{"compound": "zirconium disulfide (ZrS2)", "system": "two-dimensional crystal, +4.8% uniaxial strain in its plane, at right angles to a shortest lattice vector", "method": "MACE-MPA-0 (machine-learned potential)", "lowest optical phonon at the zone centre (negative if imaginary) [cm⁻¹]": 134.8}
{"compound": "AgScO2", "space_group": "R-3m", "method": "LDA", "lowest optical phonon at the zone centre (negative if imaginary) [cm⁻¹]": -53.41}
{"compound": "2H-gallium arsenide", "system": "+3.6% uniaxial strain along [11-20], other dimensions held", "method": "PET-OMAD-S (machine-learned potential)", "lowest optical phonon at the zone centre (negative if imaginary) [cm⁻¹]": 53.61}
{"compound": "IrNiCu2", "space_group": "Cm", "method": "SevenNet-0 (machine-learned potential)", "lowest optical phonon at the zone centre (negative if imaginary) [cm⁻¹]": 93.62}
{"compound": "TiNbSi2", "space_group": "Immm", "system": "-2.4% uniaxial strain along [010]", "method": "PET-MAD-S 1.6 (machine-learned potential)", "lowest optical phonon at the zone centre (negative if imaginary) [cm⁻¹]": 47.37}
{"compound": "Li2CdGeO4", "space_group": "C2/m", "method": "SevenNet-l3i5 (machine-learned potential)", "lowest optical phonon at the zone centre (negative if imaginary) [cm⁻¹]": 97.76}
{"compound": "CaMg2Sb2", "space_group": "P-3m1", "system": "on the lattice of CaMg2Bi2", "method": "RPBE", "lowest optical phonon at the zone centre (negative if imaginary) [cm⁻¹]": 71.38}
{"compound": "AuScSe2", "space_group": "P3m1", "system": "+2.4% biaxial strain in the (11-20) plane", "method": "PET-OMAD-S (machine-learned potential)", "lowest optical phonon at the zone centre (negative if imaginary) [cm⁻¹]": 60.50}
{"compound": "Sr3HfTi2O9", "space_group": "P-3m1", "method": "MACE-MPA-0 (machine-learned potential)", "lowest optical phonon at the zone centre (negative if imaginary) [cm⁻¹]": -45.71}
{"compound": "CdTiO2Cl2", "space_group": "Pmm2", "method": "MACE-MPA-0+D3(BJ) (machine-learned potential)", "lowest optical phonon at the zone centre (negative if imaginary) [cm⁻¹]": -112.6}
{"compound": "IrRh", "space_group": "P4/mmm", "method": "PET-OMAD-S (machine-learned potential)", "lowest optical phonon at the zone centre (negative if imaginary) [cm⁻¹]": 177.7}
{"compound": "WCr2B3", "space_group": "Cmcm", "method": "SevenNet-0 (machine-learned potential)", "lowest optical phonon at the zone centre (negative if imaginary) [cm⁻¹]": 88.25}